DFT results

We ran DFT (PBE) on In3Al3P3Sb2As (P31m) and found that its mixing enthalpy with respect to P3m1 InAlPAs and P3m1 InAlPSb is 1.926 meV atom⁻¹, its Voigt–Reuss–Hill shear modulus is 28.25 GPa, its isotropic Young's modulus in the Voigt–Reuss–Hill (VRH) scheme is 72.26 GPa and its Γ-point frequency of the computational cell's topmost phonon branch is 334.7 cm^-1.